Task: estimate the rev-vdW-DF2 result for intermetallic Mn2FeNi (space group Cmmm, orthorhombic) (remark: doubtful).
Answer: net magnetization 0.38 μ_B/atom

Q: What does RPA@r2SCAN give for NbRuIrCu (space group Pmmm)?
A: The formation energy per atom is -0.23 eV/atom.